monoclinic Ca2YNpN4 (#10) | HSE | calculated smallest direct band-gap energy E_g,dir: 1.74 eV
monoclinic Cs2Pb3S4 (#15) | r2SCAN+rVV10 | calculated smallest direct band-gap energy E_g,dir: 1.67 eV | bandgap calculated with spin–orbit coupling (SOC): 1.47 eV
orthorhombic Tb2TeS2 (#71) | r2SCAN+rVV10 (remark: 4f levels left out) | calculated smallest direct band-gap energy E_g,dir: 2.45 eV | bandgap calculated with spin–orbit coupling (SOC): 1.96 eV | calculated minimum direct band gap with spin-orbit coupling: 2.37 eV
K2HfF6 (C2/c) | HSE | calculated smallest direct band-gap energy E_g,dir: 8.89 eV | bandgap calculated with spin–orbit coupling (SOC): 8.79 eV | calculated minimum direct band gap with spin-orbit coupling: 8.89 eV